Computed values

[PET-OMat-S (machine-learned potential)] PtB in P63/mmc, hexagonal: ΔEf = 0.01 eV/atom
[optB86b-vdW] Yb4Ag3PtSb4 in P-43m, cubic (remark: doubtful): near-Fermi-level density of states (DOS, window half-width ≈ 0.4 eV) = 0.328 states/eV per atom
[GFN1-xTB (tight binding)] Sn3Ge2Si in P3m1: G_VRH = 21.75 GPa, Hill Young's modulus EH = 58.76 GPa, second-order elastic constant C11 = 99.28 GPa, second-order elastic constant C12 = 51.90 GPa, second-order elastic constant C13 = 47.19 GPa, second-order elastic constant C33 = 100.7 GPa
[PET-OMat-S (machine-learned potential)] Ca2ZnNi2 in Immm, orthorhombic (remark: without LO-TO splitting): highest-frequency Γ mode without LO–TO splitting = 229 1/cm
[PBE0] LaTlOSe2 in Aem2, orthorhombic: calculated energy gap = 2.22 eV
[AM05] KNbF6 in Fm-3m, cubic: ΔEf = -3.23 eV/atom
[GGA-PBEsol] ordered Hf2In0.5Al0.5 in P-6m2, hexagonal, using the Sc4InAl cell parameters: ρλ figure of merit for c-axis transport = 11.72 10⁻¹⁶ Ω m²
[HSE06+D3(BJ)] ZrNb2ReS8 in P3m1, trigonal, ε_biax = -0.8% in the (0001) plane: near-Fermi-level density of states (DOS, window half-width ≈ 0.4 eV) = 0.309 states/eV per atom, DOS spin polarization near EF = -32.70 %, highest spin moment of any atom = 0.534 Bohr magnetons